Simulation summary

When the F–Cd pair (neutral atoms, isolated) (lowest-energy electronic solution found, vs. two non-interacting atoms) is calculated with scalar-relativistic PBE0 (remark: not checked against measurements), the two-body interaction energy at 0.2 Å separation is 8068.4 eV, the two-body interaction energy at 0.25 Å separation is 4973.2 eV, the two-body interaction energy at 0.3 Å separation is 3250.0 eV, the two-body interaction energy at 0.35 Å separation is 2243.1 eV, the two-body interaction energy at 0.4 Å separation is 1613.5 eV and the two-body interaction energy at 0.45 Å separation is 1179.2 eV.